Computed values

| crystal | space group | system | theory | remark | result |
|---|---|---|---|---|---|
| Al3AgAu4Ca2 | P-4m2 | neutral Au vacancy (VAu) (site 1 of 3), 30-atom simulation cell | BEEF-vdW | - | DOS within ~0.4 eV of EF 0.430 states/eV per atom |
| AlAuTi(11-20) surface | P-6m2 | 8.7 Å thin film | rev-vdW-DF2 | - | work function Φ 4.84 eV |
| Cu2AuPdLu4 | Pm | - | DFT-r2SCAN | - | mean bond length at the Au site for 9-fold coordination 2.894 Å; mean bond length at the Pd site for 9-fold coordination 2.868 Å |
| AgAlO2 | P63/mmc | V substituting for Al, 1 in 8 | DFT-r2SCAN | - | total magnetization of the cell 2 μ_B; largest atomic spin magnetic moment 1.612 μ_B |
| CuCaO2 | P4/mmm | S substituting for O (SO), 1/16 substitution | DFT (LDA) | - | DOS within ~0.4 eV of EF 0.234 states/eV per atom |
| Zn4CdMgS6 | P3m1 | neutral Zn vacancy (VZn) (site 2 of 4), 36-atom simulation cell | r2SCAN+D3(BJ) | doubtful: the moment doesn't fit the electron count, so bands are partly filled on this k-mesh | total magnetization of the cell 1.75 μ_B; largest atomic spin magnetic moment 0.336 μ_B |
| GaCu2Hf2(100) surface | P4/mbm | 13.0 Å thin film | DFT-r2SCAN | - | work function Φ 3.56 eV |
| ordered Ga0.375Al0.625As | Cm | neutral Ga self-interstitial (Ga_{i}), 64-atom simulation cell | DFT-HSE06 | - | calculated largest Eg near the Fermi energy 1.592 eV; calculated HOMO-LUMO gap 0.000 eV |
| BiKSe2 | R3m | neutral Se vacancy (VSe) (site 1 of 2), 28-atom supercell, referenced to the pure elements | DFT-PBEsol | - | E_f 2.04 eV |
| NiRbBr3(10-10) surface | P63/mmc | 12.5 Å thin film | DFT-PBEsol | not the ground state | E_surf 0.10 J m-2 |
| Al3Rh2Ti(110) surface | P4/mmm | 6.2 Å thin film | r2SCAN+SOC | - | E_surf 1.99 J m-2 |
| PdTlF3 | Pm-3m | neutral F self-interstitial (F_{i}), 40-atom simulation cell | DFT-r2SCAN | - | maximum atomic displacement in the host lattice 0.373 Å |
| Zn3Ru(100) surface | I4/mmm | 9.3 Å thin film | DFT-r2SCAN | - | DOS within ~0.2 eV of EF 0.658 states/eV per atom |
| SnBi2CaO6 | R3 | N substituting for O (NO) (4-fold site), 1/18 substitution | DFT-PBEsol | - | total magnetization of the cell 1 μ_B; largest atomic spin magnetic moment 0.363 μ_B |
| ZnO(11-20) surface | R3m | 4.8 Å thin film | DFT-r2SCAN | - | E_surf 1.19 J m-2 |
| SnS | Amm2 | - | DFT (LDA) | - | DOS within ~0.4 eV of EF 0.069 states/eV per atom |
| V2MnBaK2O8 | P-3m1 | - | r2SCAN+rVV10 | - | calculated largest Eg near the Fermi energy 2.134 eV; calculated HOMO-LUMO gap 2.134 eV |
| Zn3BeSe4 | P-43m | Sb substituting for Zn (SbZn), 1/12 substitution | DFT-HSE06 | doubtful | calculated largest Eg near the Fermi energy 1.052 eV |
| Li2RbSbBr6 | R-3 | - | DFT-HSE06 | - | calculated band gap 3.71 eV |
| ordered NbMo2.5W0.5 | Immm | - | OFR2 | - | mean atomic volume 16.0 Å³ per atom |
| ZrMo3S6Te2 | P3m1 | neutral Mo-on-Te antisite (site 1 of 2), 36-atom cell | vdW-DF-cx | - | DOS within ~0.4 eV of EF 0.388 states/eV per atom |
| BiSnCu2(10-10) surface | P-3m1 | 7.3 Å thin film | MACE-MPA-0 (machine-learned potential) | - | E_surf 0.49 J m-2 |
| YbAl2Si2 | P-3m1 | (11-20) surface, 12.4 Å film | DFT-r2SCAN | - | work function Φ 3.84 eV |
| RuMn5Nb6 | Immm | - | DFT-r2SCAN | - | mean atomic volume 14.5 Å³ per atom |
| YMnFeGe2 | I-4m2 | (100) surface, 3.9 Å film | PBEsol+DMFT | - | calculated band gap 0.00 eV |
| Al4InPSb4(100) surface | I-4 | 19.2 Å thin film | MGGAC | - | E_vac − E_CBM 4.48 eV |
| MoN | P63/mmc | Lu substituting for Mo (site 1 of 2), 1 in 16 | optB86b-vdW | - | DOS within ~0.4 eV of EF 0.414 states/eV per atom |
| Ni3Ta(10-10) surface | P63/mmc | 8.8 Å thin film | r2SCAN+rVV10 | - | work function Φ 4.73 eV |
| In7P6As | Cm | Sb substituting for P (site 6 of 6), 16.7% Sb | DD-r2SCANH | - | calculated largest Eg near the Fermi energy 0.816 eV; calculated HOMO-LUMO gap 0.816 eV |
| Sc2NS | P63/mmc | - | PET-MAD-S 1.6 (machine-learned potential) | - | Hill-averaged shear modulus GH 113.0 GPa; modulus of elasticity (Hill average) 266.0 GPa; elastic constant C11 277.4 GPa; elastic constant C12 61.63 GPa; elastic constant C13 62.93 GPa; elastic constant C33 305.8 GPa |
| NiNb4Zr4 | I4/mmm | - | DFT-r2SCAN | - | DOS within ~0.4 eV of EF 1.221 states/eV per atom |
| Sn3GaAg4Sr2 | C222 | La substituting for Sr (LaSr), 1/6 substitution | DFT-HSE06 | - | substitution energy -0.79 eV |